| Formula | Symmetry | System | Functional | Remark | Result |
|---|---|---|---|---|---|
| monoclinic InCrBr₃ | P2₁/c | - | LDA | - | maximum site-projected spin moment 4.012 μ_B |
| orthorhombic PtMnFeO₄ | Imma | - | PBE+U | - | maximum site-projected spin moment 4.550 μ_B |
| Ca4CrO6 | C2/c | - | PBE+U | - | maximum site-projected spin moment 2.050 μ_B |
| orthorhombic CuInSn₂O₆ | Amm2 | - | HSE03 | - | maximum site-projected spin moment 0.041 μ_B |
| cubic CuNi₂O₄ | Fd3̄m | +1.6% biaxial strain in the (001) plane | GGA-PBEsol | - | maximum site-projected spin moment 0.255 μ_B; strain energy per atom 1.698 meV atom⁻¹ |
| NaNiTeO4 | Imma | - | r²SCAN | - | maximum site-projected spin moment 1.670 μ_B |
| LaLuCr2O6 | Pmc21 | - | r²SCAN | - | maximum site-projected spin moment 2.790 μ_B |
| hexagonal MoFeB | P6̄2m | on the lattice of NbFeB | MS2 | doubtful | maximum site-projected spin moment 1.069 μ_B |
| trigonal gadolinium oxide | P3̄m1 | on the lattice of La2O3 | r²SCAN | - | maximum site-projected spin moment 6.760 μ_B |
| orthorhombic YNiGe | Pnma | - | GGA-PBE | - | maximum site-projected spin moment 0.000 μ_B |
| monoclinic MnCo₂TiF₁₀ | P2₁/c | - | PBE+U | - | maximum site-projected spin moment 4.650 μ_B |
| orthorhombic Li₂MnTa₂O₇ | Cmcm | - | PBE+U | - | maximum site-projected spin moment 4.630 μ_B |